Calculated properties

crystal  space group  functional  result
NbV3O10  Pm  r2SCAN  E$_{form}$ -2.5 eV atom⁻¹
MoNbW$_2$  Cmm2, orthorhombic  r2SCAN  calculated energy gap 0.0 eV